First-principles data

| formula | symmetry | case | functional | remark | result | observed |
|---|---|---|---|---|---|---|
| hcp Ru | - | neutral ruthenium vacancy, 36-atom supercell, elemental reference states | PBEsol | doubtful | energy of formation 3.06 eV | - |
| lutetium hydride LuH₂ | I4/mmm, tetragonal | neutral native hydrogen interstitial, biaxially strained by -2% in the (001) plane, supercell of 24 atoms, hydrogen-rich | optB88-vdW | doubtful: it includes the strain energy of another functional's geometry | energy of formation -0.24 eV | - |
| Rh₂SiGe | Pmc2₁, orthorhombic | - | PBEsol | - | enthalpy of formation -0.72 eV/atom | - |
| MgAg | R-3m | neutral Mg vacancy, 32-atom cell | LDA | - | N(E) within ~0.4 eV of E_F 0.321 states/eV per atom | - |
| CuAgBr2 | P-4m2 | - | PBEsol | - | bulk modulus B_0 44 GPa | - |
| palladium nickel gallium arsenide PdNiGaAs | Pmn2₁, orthorhombic | - | MACE-MPA-0 (machine-learned potential) | without LO-TO splitting | highest-frequency Γ mode without LO–TO splitting 221 cm⁻¹ | - |
| cubic GaN | - | (110)-oriented surface, 11.0 Å thick film | PBEsol+D3(BJ) | - | conduction band minimum below the vacuum level 3.90 eV | GaN (wurtzite, P63mc): electron affinity = 4.1 eV (298 K) |
| Ge₂SSe | P2₁/m, monoclinic | 2D sheet, 4-layer | rev-vdW-DF2 | - | conduction band minimum below the vacuum level 3.86 eV | - |